DFT results

According to DFT (r2SCAN), Sr3GdRhO6 in R-3c, #167 has an rms atomic displacement of strontium per Cartesian direction at 0 K of 0.038 Å, an rms atomic displacement of gadolinium per Cartesian direction at 0 K of 0.030 Å, an rms atomic displacement of rhodium per Cartesian direction at 0 K of 0.030 Å and an rms atomic displacement of oxygen per Cartesian direction at 0 K of 0.057 Å.